Calculated properties

| Compound | Symmetry | System | Functional | Remark | Result |
|---|---|---|---|---|---|
| lone nickel adatom on suspended monolayer graphene with a subnanometre pore of one missing C6 ring, its 6 rim atoms replaced by oxygen | - | where it lands | r2SCAN+rVV10 | this method missed its lab check | out-of-plane distance from the center plane of the sheet 1.84 Å |
| Mo(110) with 3.6 I per nm² on its terrace | - | etch step *MoI2 + *I → MoI3(g) (the Mo is an adatom, and takes I from the terrace), 1.12 nm² cell | RPBE//r2SCAN+rVV10 | not checked against measurements; a higher saddle may lie on the way; another form of the site takes a further ligand with no barrier | activation energy barrier 0.27 eV; ETS − E_products(ads) 0.26 eV |
| ferromagnetic Co(0001) slab with one Pt-for-Co substitution 4.0 Å below the surface | - | - | r2SCAN+rVV10 on rescaled rev-vdW-DF2 geometries | the same calculation in rev-vdW-DF2 missed its lab check on pure metals | Pt_Co defect formation energy (μ_Pt from solid Pt, μ_Co from ferromagnetic bulk Co) -0.20 eV |
| loss of Br⁻ from GeBrI2 on gas-phase electron attachment to leave neutral GeI2 | - | - | PBE0-D3(BJ)//ωB97X-D3(BJ) | not checked against measurements | minimum energy thermochemically required for the reaction at 0 K -1.48 eV |
| elementary step CCO* + * → CO* + C* on Ir(111) | - | - | optB88-vdW//rev-vdW-DF2 | not checked against measurements | reaction energy with each species adsorbed separately -0.74 eV |
| neutral Cr atom interacting with a neutral Ga atom in vacuum | - | lowest electronic state found, relative to the separate atoms | scalar-relativistic ωB97M-V | not checked against measurements | interaction potential at an internuclear distance of 0.6 Å 651.8 eV; interaction potential at an internuclear distance of 0.7 Å 381.7 eV; interaction potential at an internuclear distance of 0.8 Å 237.2 eV; interaction potential at an internuclear distance of 0.9 Å 150.8 eV; interaction potential at an internuclear distance of 1 Å 96.06 eV; interaction potential at an internuclear distance of 1.1 Å 61.47 eV |
| polar orthorhombic zirconium(IV) oxide | - | interstitial Mg atom | hybrid DFT (HSE06) | the carriers may be the host's own; a lower state may be missing; a further charge may be stable; this method missed its lab check | q_max (stable charge states) 2 e; lowest stable net charge 0.00 e |
| an O vacancy in a stack of monoclinic HfO2(010) between TiN(001) electrodes | - | 4.4 Å from the electrode's outer plane at interface 2, in the monoclinic HfO2, at a site bonded to 4 Hf, 9.4×10¹³ per cm² | hybrid DFT (HSE06) | one site in one model | Bader electron transfer from the defect to the electrode 0.01; d_min(Hf–Hf) across the vacancy 3.08 Å |
| aqueous half-reaction [MoOF2(OH)3]²⁻ + H⁺ + e⁻ ⇌ [MoF2(OH)4]²⁻ | - | - | LC-ωPBE-D3(BJ)/SMD//B3LYP-D4 with no outer waters | the same calculation in ωB97M-V/SMD missed its lab check; the method's mean absolute error on like measurements is 0.44 V | E°_red (vs. SHE) -0.21 V |
| 2-atom Mo cluster on bare NiSi(010), in the setting Pnma, whose b is the shortest axis | - | lowest form found, including any reaction with the surface | r2SCAN+rVV10 | may include a change of the surface itself; it reacts with the surface, and a lower structure may well be missing; the thin slab distorts; the surface is metastable, as it has a lower form | shortest Mo-Mo bond length in the cluster 3.12 Å; shortest adsorbate–Si(surface) distance 2.36 Å; Bader charge transfer from the cluster to the support (positive when the cluster loses electrons) 0.42 e; net spin magnetisation of the cluster by Hirshfeld partitioning 0.0 Bohr magnetons; cluster–support adhesion energy, E_adh (gas-phase cluster fixed in the adsorbed geometry as reference, positive for binding) 9.80 eV |
| native oxide of tungsten, modeled as amorphous WO3 with 4.1 OH per nm² | - | reaction MoF6 → MoF5* + F*, 1.46 nm² cell, gas at 10 Pa | transition-state theory on optB88-vdW//r2SCAN+rVV10 | r2SCAN+rVV10 missed its lab check on sticking probabilities; from a constrained structure, not a true saddle; one patch of a glass that a learned potential made; with estimated vibrations | log10[k(250 °C)/s⁻¹] for the adsorbed precursor state reacting 12.7; log10 of the rate constant of the reverse reaction in s⁻¹ at 250 °C 10.1; log10 of the site-normalised forward rate (s⁻¹) at 250 °C, reverse step neglected 4.2 |
| 2H-molybdenum(IV) telluride | P6_3/mmc, #194 | substitutional Se on the Te site, with the pure elements as reservoirs | r2SCAN+rVV10 with HSE06 band edges | not checked against measurements | defect formation enthalpy with the Fermi energy at midgap -0.59 eV; lowest-formation-energy charge state at midgap 0.00 e |
| gas-phase dissociative ionization e⁻ + Sb(OEt)3 → Sb(OEt)2⁺ + OEt + 2 e⁻ | - | - | ωB97M-V//ωB97X-D3(BJ) | not checked against measurements; a structure keeps a stray imaginary mode | minimum energy thermochemically required for the reaction at 0 K 10.03 eV |
| O2(ads) → 2 O(ads) on Cp-covered Rh(111) (1.9 Cp nm⁻²) | - | 1.57 nm² cell | harmonic transition-state theory on r2SCAN+rVV10//rev-vdW-DF2 | the same calculation in rev-vdW-DF2 missed its lab check on clean surfaces' barriers; any barrier to entering the layer is left out; the slab's lower magnetic state isn't used | log10 of the unblocked reaction probability per gas-surface encounter at 300 °C (no blocking by the layer) 0.0 |
| gas-phase TeHCl fragmenting into TeCl and atomic hydrogen | - | - | ωB97M-V//ωB97X-D3(BJ) | not checked against measurements | 0 K bond dissociation energy 2.54 eV |
| amorphous Ga-Zn oxide (Ga:Zn = 2:1) | - | Ga atom (neighbours O at 1.81, 1.82, 1.84 and 1.87 Å; nearest metal Ga at 3.04 Å; 6.08 Å from the defect) at an O vacancy holding one H (charge 0; as H on metal; the missing O was bonded to 3 Ga; nearest metals Ga at 1.5 Å, Ga at 2.0 Å, Ga at 2.7 Å, Zn at 2.8 Å and Zn at 3.4 Å) | DFT (r2SCAN) | a learned potential made the glass; this form is never the stable one in HSE06 | s-projected atomic spin population (PAW sphere) 0.004 electrons; p-electron spin moment of the atom within its PAW sphere 0.004 electrons; d component of the site-projected spin magnetisation (PAW sphere) 0.001 electrons |
| gas-phase reaction SrBr2 → SrBr + Br | - | - | CCSD(T)//PBE0-D3(BJ) | not checked against measurements | enthalpy of bond dissociation at 298 K 414.4 kJ/mol |
| oxidation of the Ge–Sn bond in the GeSn cluster model GeH3-SnH3 by H2O2 in aqueous solution | - | 3 further explicit waters, etchant at 1 mol/L, one-step oxidation | B3LYP-D4/C-PCM | this method missed its lab check | increase in Gibbs energy at 25 °C across the pair of points setting the barrier in ωB97M-V 148.2 kJ/mol |
| a 6-atom Ir cluster on β-Si3N4(10-10) with 4.5 NH2 and 4.5 NH per nm² | - | lowest form found, unreacted with the surface | rev-vdW-DF2 | the same calculation in r2SCAN+rVV10 missed its lab check; may include a change of the surface itself; an atom lies within the surface | formation energy per atom relative to the bulk metal 2.64 eV; cohesive energy per atom of the adsorbed cluster, including its bonding to the surface, vs. free atoms (positive = bound) 5.07 eV |
| O(2×2)/Ru(0001) surface with hcp-site O at 1/4 ML coverage | - | C atom (in C2H6N; bonded to 3 H and N; one of 2 alike) of reacted Sn(NMe2)4 (split into C6H18N3Sn (on Ru) and C2H6N (on Ru)), coverage 0.99 per nm² | RPBE ΔSCF on r2SCAN+rVV10 geometries | not checked against measurements; other products may be lower | C 1s core-level shift (CLS) from C bonded to 3 H and one N in the isolated Sn(NMe2)4 molecule, aligned to the vacuum level by adding the adsorbate-free slab's work function -1.11 eV |
| amorphous Si2N2O | - | reaction Si-N + NH3 → Si-NH2 + H-N of one molecule with one Si-N bond, at one 1.69 Å bond picked as typical, with the attacked Si bonded to 1 O and 3 N, and the leaving N to 3 Si at angles of 90° and 156° to the bond, in the product | r2SCAN+rVV10 | a learned potential made the glass; other bonds change too; the attacked bond doesn't fully break | Si(attacked)–N(leaving) distance 1.86 Å; Si···N separation of the attacked centre and the guest molecule's N 1.88 Å; separation of the migrating hydrogen from the molecule-derived nitrogen 3.45 Å; N(leaving)–H(transferred) distance 1.02 Å |
| tetragonal P42/nmc ZrO2 with Ga and Nb substituting 3.12% and 3.12% of the cations, respectively | - | stress-free, one quasi-random Zr30GaNbO64 cell | DFT (r2SCAN) | the same calculation in r2SCAN+rVV10 missed its lab check | relative energy with respect to the ferroelectric Pca2_1 phase 11.8 meV per formula unit |
| a-HfO2 with an OH site density of 6.7 sites/nm² | - | reaction O-H* + Hf(NEtMe)4 → O-Hf(NEtMe)3* + HNEtMe (Hf(NEtMe)4 = tetrakis(ethylmethylamido)hafnium) at a full inhibitor layer of bis(dimethylamino)dimethylsilane (bound by SiMe2(NMe2)2 + H* → SiC4H12N* + C2H7N; 1.7 per nm²), 1.19 nm² cell | r2SCAN+rVV10 | not checked against measurements; a surface atom is drawn up, over an unknown barrier; one patch of a glass that a learned potential made | ΔE_rxn (separated reactants → adsorbed products) -0.29 eV; energy of the separated products relative to the separated reactants 0.23 eV |
| Si(001) surface covered with Si4O5N2 | - | Si dangling bond (backed by three Si, a centre of the Pb family) near the interface, 0.9 Å into the Si from interface 1, total charge -1, reaction: Si-H + H in a bond of the channel → bare Si + H2 | HSE06 + transition-state theory with a kT/h prefactor | one path at one site in one model; the bonds that change differ from those named; this method missed its lab check | log10 of the forward rate constant (s⁻¹) from the ZPE-corrected barrier at 125 °C 4.9; log10 of the forward rate constant (s⁻¹) from the ZPE-corrected barrier at 400 °C 8.4; log10 kr (s⁻¹, ZPE-corrected, T = 125 °C) 10.6; log10 kr (s⁻¹, ZPE-corrected, T = 400 °C) 11.8 |